Calculated properties

* AuFe₂Y₃ (space group P4/mmm), keeping the Y₃Ru₂Au lattice: LDA net spin moment 0.36 μB per atom
* Ga₄GeSb₂Se (space group I4̄2m): r²SCAN C13 38.43 GPa, C33 88.66 GPa, C44 42.84 GPa, Poisson's ratio ν_H in the Hill approximation 0.242, isotropic aggregate V_P 4.361 km s⁻¹, transverse wave speed c_T in a polycrystalline solid 2.544 km s⁻¹
* Sb₂O₅ (space group Cmmm): HSE06 theoretical energy gap 1.15 eV [observed: Sb2O5 (phase not stated): band gap 3.0 eV (anodic passive film on the metal)]
* PdYMg (space group Pnma): PET-OMat-S (machine-learned potential) K_0 68 GPa
* SnPbSe₃ (space group Amm2): r²SCAN cell volume per atom 33.2 Å3/atom
* Sn₂Si₅C₆Ge (space group R3m), 7.5 GPa: SevenNet-0 (machine-learned potential) cell volume per atom 12.8 Å3/atom
* Ru₃PdCo₁₂ (space group P6̄m2): PBEsol N(E) within ~0.4 eV of E_F 1.169 states/eV per atom, spin polarisation near the Fermi level -15.48 %, maximum atom-resolved spin moment 1.620 μ_B
* Fe6Co (space group R-3m), at 4.5 GPa: HSE06 N(E) within ~0.2 eV of E_F 0.431 states/eV per atom, spin polarisation near the Fermi level -56.90 %, maximum atom-resolved spin moment 2.988 μ_B
* SrCaRh2O6 (space group C2/m): r²SCAN isotropic aggregate V_P 6.745 km s⁻¹, transverse wave speed c_T in a polycrystalline solid 3.679 km s⁻¹, Debye temperature from elastic wave velocities 539.9 K
* MnZnO₂F₂ (space group Cmmm): optB88-vdW+U net spin moment 0.50 μB per atom
* Gd₂CN₂O₂ (space group P3̄m1), under biaxial strain of +0.75% in the (0001) plane: PBEsol cell volume per atom 14.4 Å3/atom
* Pt₅MgP (space group P4/mmm): r²SCAN formation energy per atom -0.64 eV per atom
* AgK₂Rb₃Sb₂ (space group R3̄m): r2SCAN+SOC cell volume per atom 39.3 Å3/atom
* CoAuNa₂O₄ (space group Pm), (100) plane strained biaxially by +2%, remaining dimensions unchanged: PBEsol nearest-neighbor distance averaged over all atoms 1.993 Å, d_min(Na–first shell) 2.370 Å, distance from Na to its farthest first-shell neighbor 2.630 Å
* AuCoCaSi₂ (space group I4̄m2): r²SCAN formation energy per atom -0.48 eV per atom
* PbCoIrO₆ (space group P312): mBEEF theoretical energy gap 0.00 eV
* InN, shear strain of +3.38% between the [11̄00] and [112̄0] directions: PET-OMat-S (machine-learned potential) strain energy 3.238 meV atom⁻¹, τ 1.899 GPa
* ordered Cd₀.₂₅Hg₀.₇₅Te (space group I4̄2m), under biaxial strain of +1% in the (100) plane: r²SCAN cell volume per atom 35.6 Å3/atom
* MoMnS₄Cl (space group P4/nmm): rVV10 (remark: without LO-TO splitting) highest-frequency Γ mode without LO–TO splitting 447 cm^-1
* NiTaGe (space group P6̄2m): HSE06 (remark: doubtful: it includes the strain energy of another functional's geometry) formation energy per atom -0.42 eV per atom
* Ta₂WS₄Se₂ (space group P6̄m2), under biaxial strain of -4.5% in the (0001) plane: rev-vdW-DF2 cell volume per atom 18.6 Å3/atom
* Sn₃Np (space group P4/mmm), under biaxial strain of +1% in the (100) plane: HISS N(E) within ~0.4 eV of E_F 0.392 states/eV per atom, maximum atom-resolved spin moment 3.873 μ_B [observed: unstrained Sn3Np (AuCu3 type, Pm-3m): ordered moment 0.3 μB (for Np, Mössbauer resonance)]
* NiPd₃Ti₂Ge₃ (space group Amm2): rev-vdW-DF2 theoretical energy gap 0.00 eV
* WHf₆Si (space group Pm3̄): HSE06 cell volume per atom 20.3 Å3/atom